With ωB97M-V//r2SCAN+rVV10, we obtain for benzene adsorbed on β-Si3N4(0001) with 6.0 F and 6.0 NH per nm² (undissociated, 0.67 molecules/nm²) (remark: not checked against measurements) an adsorption energy (negative if bound) of -0.45 eV.
Calculations on a Cl atom (bonded to Mo; one of 2 alike) of intact adsorbed MoO2Cl2 on bare GaAs(110) surface (adsorbate coverage of 0.74 per nm²) with r2SCAN on r2SCAN+rVV10 geometries yield a Bader charge of Cl (ground state) of -0.54 e and a range of the initial-state Cl 2p3/2 shifts over the like atoms (highest less lowest) of 0.31 eV.
Calculations on MeCHO adsorbed on amorphous Si2N2O with 1.7 NH2, 3.4 OH and 3.4 NH per nm² (undissociated, 0.85 molecules/nm²) with r2SCAN+rVV10 (remark: one small patch, and a learned potential made the glass; the surface is metastable, as it has a lower form; at best metastable, as a reacted form is lower in r2SCAN+rVV10) yield a net Bader charge on the adsorbate of -0.43 e and a vacuum level shift on adsorption of -0.33 eV.
Calculations on O substituting for N in wurtzite gallium nitride (+1 charge state, 1 × 10²⁰ defects per cm³, excluding phonon scattering by free carriers) with r2SCAN + T-matrix and Boltzmann transport (remark: this method missed its lab check on dopants that give free carriers) yield a mean phonon-defect scattering rate from the mass change alone (1 THz) of 3.6e-05 ns⁻¹, a mean phonon-defect scattering rate from the mass change alone (1.5 THz) of 0.00018 ns⁻¹, a mean phonon-defect scattering rate from the mass change alone (2 THz) of 0.00056 ns⁻¹, a mean phonon-defect scattering rate from the mass change alone (3 THz) of 0.0028 ns⁻¹, a mean phonon-defect scattering rate from the mass change alone (4 THz) of 0.011 ns⁻¹ and a mean phonon-defect scattering rate from the mass change alone (6 THz) of 0.017 ns⁻¹.